## intermediate of the gas-phase abstraction RuCl2(CO)3 + H → RuCl(CO)3 + HCl, doublet, with both the old and the new bonds, off the path
r²SCAN-D4//ωB97X-D3(BJ) results
remark: not checked against measurements
enthalpy minus the summed enthalpies of the isolated reactants, all at 298 K: -171.7 kJ mol⁻¹

## exit-channel complex of the gas-phase Co(CH$_{2}$CHCH$_{2}$)(CO)$_{3}$ + Si$_{2}$H$_{6}$ → CoH(CO)$_{3}$ + CH$_{2}$CHCH$_{2}$SiH$_{2}$SiH$_{3}$ ligand exchange, singlet
ωB97M-V//ωB97X-D3(BJ) results
remark: not checked against measurements
enthalpy minus the summed enthalpies of the isolated reactants, all at 298 K: -21.4 kJ mol⁻¹

## reactant complex of the gas-phase reaction Mo(MeCp)(CO)(NO) + HOSiH2OSiH2OH → MoH(OSiH2OSiH2OH)(MeCp)(CO)(NO), singlet; second reactant: a molecular model of a pair of neighbouring silanols; surface modeled: silica
ωB97M-V//ωB97X-D3(BJ) results
remark: not checked against measurements
enthalpy minus the summed enthalpies of the isolated reactants, all at 298 K: -173.8 kJ mol⁻¹

## intermediate complex in the ligand exchange GaF$_{3}$ + BH$_{3}$ → GaHF$_{2}$ + BH$_{2}$F in the gas phase, singlet, with both the old and the new bonds
PBE0-D3(BJ)//ωB97X-D3(BJ) results
remark: not checked against measurements
enthalpy minus the summed enthalpies of the isolated reactants, all at 298 K: -112.2 kJ mol⁻¹

## pre-reaction complex of the gas-phase insertion Al(CH$_{3}$)$_{2}$Cl + SiH$_{2}$ → Al(SiH$_{2}$Cl)(CH$_{3}$)$_{2}$, singlet
PW6B95-D3(BJ)//ωB97X-D3(BJ) results
remark: not checked against measurements
enthalpy minus the summed enthalpies of the isolated reactants, all at 298 K: -138.0 kJ mol⁻¹

## reactant complex of the gas-phase reaction HfCpCl3 + Si(NH2)(OSiH3)3 → Hf(NHSi(OSiH3)3)Cl3 + CpH, singlet; second reactant: a molecular model of an amino group on oxide; surface modeled: silicon oxynitride
r²SCAN-D4//ωB97X-D3(BJ) results
remark: not checked against measurements
enthalpy minus the summed enthalpies of the isolated reactants, all at 298 K: -78.6 kJ mol⁻¹

## post-reaction complex for the gas-phase silyl transfer InCl$_{3}$ + SiH$_{4}$ → In(SiH$_{3}$)Cl$_{2}$ + HCl, singlet
ωB97M-V//ωB97X-D3(BJ) results
remark: not checked against measurements
enthalpy minus the summed enthalpies of the isolated reactants, all at 298 K: 25.5 kJ mol⁻¹

## gas-phase adduct of Co(CO)$_{2}$(NO) with HCl preceding oxidative addition to form CoHCl(CO)$_{2}$(NO), singlet
ωB97M-V//ωB97X-D3(BJ) results
remark: not checked against measurements; spin-contaminated
enthalpy minus the summed enthalpies of the isolated reactants, all at 298 K: -4.3 kJ mol⁻¹

## intermediate complex in the ligand exchange TiBr$_{4}$ + Al(CH$_{3}$)$_{3}$ → Ti(CH$_{3}$)Br$_{3}$ + Al(CH$_{3}$)$_{2}$Br in the gas phase, singlet, with both the old and the new bonds
ωB97M-V//ωB97X-D3(BJ) results
remark: not checked against measurements
enthalpy minus the summed enthalpies of the isolated reactants, all at 298 K: -24.9 kJ mol⁻¹

## the product complex of the gas-phase protolysis Ru(EtCp)(dmpd) + HCl → Ru(EtCp)Cl + Hdmpd, singlet; Hdmpd: 2,4-dimethyl-1,3-pentadiene, dmpd: 2,4-dimethylpentadienyl
PBE0-D3(BJ)//ωB97X-D3(BJ) results
remark: not checked against measurements
enthalpy minus the summed enthalpies of the isolated reactants, all at 298 K: -62.4 kJ mol⁻¹

## reactant-complex minimum on the gas-phase potential energy surface for C$_{6}$H$_{5}$NH$_{2}$ + SiF(OSiH$_{3}$)$_{3}$ → HF + Si(OSiH$_{3}$)$_{3}$(NHC$_{6}$H$_{5}$), singlet; second reactant: a molecular model of a fluoride; surface modeled: silica
ωB97M-V//ωB97X-D3(BJ) results
remark: not checked against measurements
enthalpy minus the summed enthalpies of the isolated reactants, all at 298 K: -34.0 kJ mol⁻¹

## reactant-side complex of the vapor-phase reaction between H$_{2}$O and Si(O)(OSiH$_{3}$)$_{2}$ that produces Si(OH)$_{2}$(OSiH$_{3}$)$_{2}$, singlet; second reactant: a molecular model of a silanone, which is an Si=O; surface modeled: silica
PW6B95-D3(BJ)//ωB97X-D3(BJ) results
remark: not checked against measurements
enthalpy minus the summed enthalpies of the isolated reactants, all at 298 K: -84.3 kJ mol⁻¹

## the product complex of the gas-phase protolysis Ni(acac)2 + HCl → Ni(acac)Cl + Hacac, triplet; Hacac: acetylacetone (enol), acac: acetylacetonate
PW6B95-D3(BJ)//ωB97X-D3(BJ) results
remark: not checked against measurements; a ground state's spin is unsure
enthalpy minus the summed enthalpies of the isolated reactants, all at 298 K: -57.9 kJ mol⁻¹

## reactant complex of the gas-phase abstraction Pt(MeCp)(CH3)3 + CH3 → Pt(MeCp)(CH2)(CH3)2 + CH4, doublet
ωB97M-V//ωB97X-D3(BJ) results
remark: not checked against measurements
enthalpy minus the summed enthalpies of the isolated reactants, all at 298 K: -3.8 kJ mol⁻¹

## the product complex of the gas-phase ligand exchange AlF3 + SiCl4 → AlClF2 + SiCl3F, singlet
ωB97M-V//ωB97X-D3(BJ) results
remark: not checked against measurements
enthalpy minus the summed enthalpies of the isolated reactants, all at 298 K: -80.9 kJ mol⁻¹

## entrance-channel complex of the gas-phase TaI$_{5}$ + HCOOH → Ta(HCOO)I$_{4}$ + HI protolysis, singlet
PBE0-D3(BJ)//ωB97X-D3(BJ) results
remark: not checked against measurements
enthalpy minus the summed enthalpies of the isolated reactants, all at 298 K: -69.9 kJ mol⁻¹

## the reactant complex of the gas-phase abstraction Ru(EtCp)(dmpd) + OH → Ru(cyclo[C(CH2CH2)CHCHCHCH])(dmpd) + H2O, doublet; dmpd: 2,4-dimethylpentadienyl
r²SCAN-D4//ωB97X-D3(BJ) results
remark: not checked against measurements
enthalpy minus the summed enthalpies of the isolated reactants, all at 298 K: -146.5 kJ mol⁻¹

## the reactant complex of the gas-phase reaction Al(CH3)3 + Si(OH)(NH2)3 → Al(OSi(NH2)3)(CH3)2 + CH4, singlet; second reactant: a molecular model of a silanol on nitride; surface modeled: silicon nitride
PW6B95-D3(BJ)//ωB97X-D3(BJ) results
remark: not checked against measurements
enthalpy minus the summed enthalpies of the isolated reactants, all at 298 K: -106.4 kJ mol⁻¹

## entrance-channel complex of the gas-phase HfCl$_{4}$ + Si(NH$_{2}$)(OSiH$_{3}$)$_{3}$ → Hf(NHSi(OSiH$_{3}$)$_{3}$)Cl$_{3}$ + HCl reaction, singlet; second reactant: a molecular model of an amino group on oxide; surface modeled: silicon oxynitride
r²SCAN-D4//ωB97X-D3(BJ) results
remark: not checked against measurements
enthalpy minus the summed enthalpies of the isolated reactants, all at 298 K: -108.2 kJ mol⁻¹

## intermediate of the gas-phase oxidative addition Ru(cod)(CO)2 + H2 → RuH2(cod)(CO)2, singlet, with both the old and the new bonds; cod: 1,5-cyclooctadiene
ωB97M-V//ωB97X-D3(BJ) results
remark: not checked against measurements
enthalpy minus the summed enthalpies of the isolated reactants, all at 298 K: -63.6 kJ mol⁻¹

## exit-channel complex of the gas-phase IrF$_{6}$ + CH$_{3}$ → IrF$_{5}$ + CH$_{3}$F abstraction, triplet
PBE0-D3(BJ)//ωB97X-D3(BJ) results
remark: not checked against measurements; strong spin-orbit coupling is left out
enthalpy minus the summed enthalpies of the isolated reactants, all at 298 K: -232.0 kJ mol⁻¹

## exit-channel complex of the gas-phase RhF$_{6}$ + AlH$_{3}$ → RhHF$_{5}$ + AlH$_{2}$F ligand exchange, quartet
ωB97M-V//ωB97X-D3(BJ) results
remark: not checked against measurements
enthalpy minus the summed enthalpies of the isolated reactants, all at 298 K: -664.9 kJ mol⁻¹

## reactant complex of the gas-phase ligand exchange MoHCp(CO)3 + AlH3 → MoH2(CO)3 + AlH2Cp, singlet
r²SCAN-D4//ωB97X-D3(BJ) results
remark: not checked against measurements
enthalpy minus the summed enthalpies of the isolated reactants, all at 298 K: -44.3 kJ mol⁻¹

## product complex (PC) for the silylation IrCl3(g) + Si2H6(g) → Ir(SiH3)Cl2(g) + SiH3Cl(g), triplet state
PBE0-D3(BJ)//ωB97X-D3(BJ) results
remark: not checked against measurements; strong spin-orbit coupling is left out
enthalpy minus the summed enthalpies of the isolated reactants, all at 298 K: -195.4 kJ mol⁻¹